{"compound": "La2Cr2C3", "space_group": "#12", "system": "on the lattice of La2Mo2C3", "method": "r²SCAN", "mean distance to the nearest neighbour [Å]": 2.181, "mean distance from the Cr site to its 4 nearest neighbours [Å]": 2.027}
{"compound": "Co6Sn5Al", "space_group": "#65", "system": "on the lattice of Co6Ga5Al", "method": "r²SCAN", "mean distance to the nearest neighbour [Å]": 2.416, "mean distance from the Sn site to its 8 nearest neighbours [Å]": 2.470}
{"compound": "PdSiP2", "space_group": "#46", "system": "on the lattice of NiSiP2", "method": "r²SCAN", "mean distance to the nearest neighbour [Å]": 2.192, "mean distance from the Pd site to its 4 nearest neighbours [Å]": 2.284}
{"compound": "Hg6S3SeTe2", "space_group": "#8", "system": "on the lattice of Cd6S3SeTe2", "method": "GGA-PBEsol", "mean distance to the nearest neighbour [Å]": 2.576, "mean distance from the Hg site to its 4 nearest neighbours [Å]": 2.653}
{"compound": "Hg4CdS3Se2", "space_group": "R3m", "system": "on the lattice of Pb4CdS3Se2", "method": "r²SCAN", "mean distance to the nearest neighbour [Å]": 2.510, "mean distance from the Hg site to its 6 nearest neighbours [Å]": 3.120}
{"compound": "Ni3Pt", "space_group": "P63/mmc", "system": "on the lattice of Ni3Fe", "method": "GGA-PBEsol", "mean distance to the nearest neighbour [Å]": 2.418, "mean distance from the Pt site to its 12 nearest neighbours [Å]": 2.475}
{"compound": "Rh6PtCu", "space_group": "C2/m", "system": "on the lattice of Rh6NiCu", "method": "r²SCAN", "mean distance to the nearest neighbour [Å]": 2.609, "mean distance from the Pt site to its 12 nearest neighbours [Å]": 2.667}
{"compound": "NiRuCu3", "space_group": "#44", "system": "+3.38% shear strain between [010] and [100]", "method": "r²SCAN", "mean distance to the nearest neighbour [Å]": 2.491, "shortest distance from Cu to its first shell of neighbours [Å]": 2.479, "longest distance from Cu to its first shell of neighbours [Å]": 2.645}
{"compound": "Rb2LiCdF6", "space_group": "Fm-3m", "system": "+1% biaxial strain in the (001) plane, other dimensions held", "method": "r²SCAN", "mean distance to the nearest neighbour [Å]": 2.257, "shortest distance from Rb to its first shell of neighbours [Å]": 2.983, "longest distance from Rb to its first shell of neighbours [Å]": 2.998}
{"compound": "GeAsS3", "space_group": "#12", "system": "on the lattice of SiAsS3", "method": "r²SCAN+rVV10", "mean distance to the nearest neighbour [Å]": 2.279, "mean distance from the Ge site to its 4 nearest neighbours [Å]": 2.222}
{"compound": "Zn3SSeTe", "space_group": "#44", "system": "+3% uniaxial strain along [010], other dimensions held", "method": "r²SCAN", "mean distance to the nearest neighbour [Å]": 2.465, "shortest distance from Se to its first shell of neighbours [Å]": 2.481, "longest distance from Se to its first shell of neighbours [Å]": 2.499}
{"compound": "Ag4Mg5Tl", "space_group": "P4/mmm", "system": "on the lattice of Ag4Mg5Al", "method": "GGA-PBEsol", "mean distance to the nearest neighbour [Å]": 2.848, "mean distance from the Tl site to its 14 nearest neighbours [Å]": 3.256}
{"compound": "RaSr2RhO5", "space_group": "#71", "system": "on the lattice of BaSr2RhO5", "method": "r²SCAN", "mean distance to the nearest neighbour [Å]": 2.217, "mean distance from the Ra site to its 10 nearest neighbours [Å]": 2.940}
{"compound": "LiZnCdGaSe4", "space_group": "#82", "system": "+2.25% biaxial strain in the (110) plane, other dimensions held", "method": "HSE", "mean distance to the nearest neighbour [Å]": 2.499, "shortest distance from Li to its first shell of neighbours [Å]": 2.604, "longest distance from Li to its first shell of neighbours [Å]": 2.633}
{"compound": "FeRh3Al2", "space_group": "#123", "system": "-2.4% biaxial strain in the (001) plane, other dimensions held", "method": "GGA-PBEsol", "mean distance to the nearest neighbour [Å]": 2.516, "shortest distance from Al to its first shell of neighbours [Å]": 2.502, "longest distance from Al to its first shell of neighbours [Å]": 2.535}
{"compound": "In7AlSb8", "space_group": "#25", "system": "-4.5% uniaxial strain along [001], other dimensions held", "method": "r²SCAN", "remark": "doubtful: a control may not isolate what it is meant to, or may not be quite as described", "mean distance to the nearest neighbour [Å]": 3.016, "shortest distance from In to its first shell of neighbours [Å]": 2.975, "longest distance from In to its first shell of neighbours [Å]": 3.618}
{"compound": "C14H12O8S4", "space_group": "#2", "system": "+2% biaxial strain in the (001) plane, other dimensions held", "method": "HSE06+D3", "mean distance to the nearest neighbour [Å]": 1.248, "shortest distance from C to its first shell of neighbours [Å]": 1.087, "longest distance from C to its first shell of neighbours [Å]": 1.487}
{"compound": "MgBeCd2Te4", "space_group": "#156", "system": "on the lattice of MgBeZn2Te4", "method": "GGA-PBEsol", "mean distance to the nearest neighbour [Å]": 2.573, "mean distance from the Cd site to its 4 nearest neighbours [Å]": 2.686}
{"compound": "Mo3CrAl2C2", "space_group": "P3m1", "system": "+4.5% shear strain between [1-100] and [11-20]", "method": "r²SCAN", "mean distance to the nearest neighbour [Å]": 2.215, "shortest distance from C to its first shell of neighbours [Å]": 1.956, "longest distance from C to its first shell of neighbours [Å]": 2.139}
{"compound": "LiCu2AgZrSe4", "space_group": "P-42m", "system": "+1.5% shear strain between [001] and [100]", "method": "HSE", "mean distance to the nearest neighbour [Å]": 2.538, "shortest distance from Ag to its first shell of neighbours [Å]": 2.701, "longest distance from Ag to its first shell of neighbours [Å]": 2.706}
{"compound": "AlBSb2", "space_group": "R3m", "system": "+2.25% biaxial strain in the (10-10) plane, other dimensions held", "method": "r²SCAN", "mean distance to the nearest neighbour [Å]": 2.441, "shortest distance from Sb to its first shell of neighbours [Å]": 2.312, "longest distance from Sb to its first shell of neighbours [Å]": 2.744}
{"compound": "orthorhombic diantimony trisulfide", "system": "+2.25% shear strain between [001] and [010]", "method": "HSE06+D3", "mean distance to the nearest neighbour [Å]": 2.485, "shortest distance from Sb to its first shell of neighbours [Å]": 2.447, "longest distance from Sb to its first shell of neighbours [Å]": 2.836}
{"compound": "In4AlN5", "space_group": "Cm", "system": "-1.5% biaxial strain in the (001) plane, other dimensions held", "method": "r²SCAN", "mean distance to the nearest neighbour [Å]": 2.034, "shortest distance from In to its first shell of neighbours [Å]": 2.126, "longest distance from In to its first shell of neighbours [Å]": 2.171}
{"compound": "Hf5RhIr4", "space_group": "#123", "system": "on the lattice of Hf5RhCo4", "method": "r²SCAN", "mean distance to the nearest neighbour [Å]": 2.724, "mean distance from the Ir site to its 8 nearest neighbours [Å]": 2.728}
{"compound": "W5Mn3", "space_group": "I4/mmm", "system": "on the lattice of Fe5Mn3", "method": "GGA-PBEsol", "mean distance to the nearest neighbour [Å]": 2.384, "mean distance from the W site to its 8 nearest neighbours [Å]": 2.408}
{"compound": "Mg4CdHgS6", "space_group": "#1", "system": "on the lattice of Mg4CdHgSe6", "method": "HSE", "mean distance to the nearest neighbour [Å]": 2.584, "mean distance from the S site to its 4 nearest neighbours [Å]": 2.605}
{"compound": "Sr2Fe2BiSbN", "space_group": "#8", "system": "on the lattice of Sr2Fe2BiAsN", "method": "GGA-PBEsol", "mean distance to the nearest neighbour [Å]": 2.245, "mean distance from the Sb site to its 3 nearest neighbours [Å]": 2.529}
{"compound": "Mg2GaVO6", "space_group": "#146", "system": "on the lattice of Mg2InVO6", "method": "GGA-PBEsol", "mean distance to the nearest neighbour [Å]": 1.883, "mean distance from the Ga site to its 3 nearest neighbours [Å]": 1.896}
{"compound": "Pd5Ag2Se", "space_group": "I4mm", "method": "GGA-PBEsol", "remark": "doubtful", "mean distance to the nearest neighbour [Å]": 2.502, "lattice constant c [Å]": 5.555}
{"compound": "PbAg2C2O6", "space_group": "#147", "system": "on the lattice of CaAg2C2O6", "method": "r²SCAN+rVV10", "mean distance to the nearest neighbour [Å]": 1.568, "mean distance from the Pb site to its 6 nearest neighbours [Å]": 2.470}
{"compound": "Hg3Zn3SSe5", "space_group": "#156", "system": "on the lattice of Hg3Cd3SSe5", "method": "GGA-PBEsol", "mean distance to the nearest neighbour [Å]": 2.587, "mean distance from the Zn site to its 4 nearest neighbours [Å]": 2.583}
{"compound": "Sn2Ge2SeTe3", "space_group": "#8", "system": "+4.5% shear strain between [010] and [001]", "method": "r²SCAN", "mean distance to the nearest neighbour [Å]": 2.775, "shortest distance from Sn to its first shell of neighbours [Å]": 2.816, "longest distance from Sn to its first shell of neighbours [Å]": 3.410}